We ran r2SCAN+rVV10 on a surface O atom (bonded to 4 Cu; 1.1 Å below the surface's top heavy atom; one of 4 alike) of clean (111) surface of Cu2O (remark: another termination may be more stable; the surface is metastable, as it has a lower form) and found that its shortest O–Cu bond length is 1.83 angstrom and its distance from O to its farthest bonded Cu neighbor is 1.87 angstrom.